| Compound | Functional | Energy per unit interface area [J m-2] |
|---|---|---|
| MgY on diamond(001) | r²SCAN | 1.76 |
| TiAl on CdS(000-1) | r²SCAN | -0.09 |
| Nb$_{3}$Ga$_{2}$–H-terminated diamond(100) interface | r²SCAN | 2.20 |
| LaZn–3C-SiC(100) interface | r²SCAN | 1.30 |
| ZrB12 on AlGaN2(10-10) | r²SCAN | 1.82 |
| Nb$_{3}$Pb–GaN(000$\bar{1}$) interface | r²SCAN | 0.57 |
| NbPd$_{3}$–SiGe(100) interface | r²SCAN | -0.12 |
| IrTe2 on AlGaN2(000-1) | r²SCAN | 2.12 |
| RuGa on InGaP2(001) | r²SCAN | 0.42 |
| PdSi–AlGaN$_{2}$(000$\bar{1}$) interface | r²SCAN | 1.26 |
| Ga–Ga$_{2}$AsSb(110) interface | r²SCAN | 0.58 |
| Nb3In on diamond(001) | r²SCAN | 3.38 |